DFT results

Q: What does r2SCAN, at 300 K with vibrations give for pseudobrookite-type aluminum titanate?
A: The volume at 300 K with vibrations by r2SCAN is 10.27 Å³ per atom.

Q: What does r2SCAN, at 300 K with vibrations give for Zr6AlC4 (Cmcm)?
A: The volume at 300 K with vibrations by r2SCAN is 15.51 Å³ per atom.

Q: What does r2SCAN, at 300 K with vibrations give for YAl (Pm-3m)?
A: The volume at 300 K with vibrations by r2SCAN is 23.66 Å³ per atom.

Task: estimate the r2SCAN+rVV10, at 300 K with vibrations result for B3 beryllium sulfide.
Answer: volume at 300 K with vibrations by r2SCAN 14.52 Å³ per atom

Task: estimate the r2SCAN, at 300 K with vibrations result for SmFe2Ge2 (I4/mmm).
Answer: volume at 300 K with vibrations by r2SCAN 17.39 Å³ per atom

Q: What does r2SCAN+rVV10, at 300 K with vibrations give for Ge3AsP2 (C2/m)?
A: The volume at 300 K with vibrations by r2SCAN is 22.39 Å³ per atom.

Q: What does r2SCAN, at 300 K with vibrations give for Sc2NiIn8 (P4/mmm)?
A: The volume at 300 K with vibrations by r2SCAN is 22.06 Å³ per atom.

Q: What does r2SCAN, at 300 K with vibrations give for zinc-blende beryllium selenide?
A: The volume at 300 K with vibrations by r2SCAN is 17.42 Å³ per atom.